ferroelectric sodium nitrite by r²SCAN → b-axis hole effective mass 5.6 m0, mh* along a 15 m0, mh* along c 48 m0
Nb2Te6I (P2_1/c) by r²SCAN+rVV10 → E_f -0.45 eV per atom
CsTlCrCl6 (P312) by r²SCAN+U+rVV10 → ab-plane hole mass 17 m0, mh* along c 50 m0
TaWIr2 (Pmmm) by r²SCAN → real relative permittivity (n² − k²) at 633 nm 12, imaginary dielectric function ε2(633 nm) 22